DFT results

HF-induced Si–H bond breaking in the silicon model cluster SiH(SiH<sub>3</sub>)<sub>2</sub>–H in water, 4 additional explicit water molecules, 1 M etchant, associative mechanism by ωB97M-V/SMD//B3LYP-D4 (remark: this method missed its lab check; no saddle was found, so a constrained structure stands in for it) -> electronic energy of the first transition state relative to the separated reactants (Si-F forms) 22.1 kJ/mol
aqueous reaction in which HCl breaks the Sn-O bond of the Sn(CH<sub>3</sub>)<sub>2</sub>(OH)-OSn(OH)<sub>2</sub>CH<sub>3</sub> cluster (a model for a tin-oxo metal oxide resist), 3 additional explicit water molecules, 1 M preassociated etchant, incoming ligand binds to the metal first by ωB97M-V/SMD//B3LYP-D4 (remark: this method missed its lab check; the vibrations don't confirm a saddle; includes the metal's uptake of water; the metal may hold too few waters; forms with a further bridge, which can be much lower, were left out) -> electronic energy of the first transition state relative to the separated reactants (Sn-Cl forms) -101.4 kJ/mol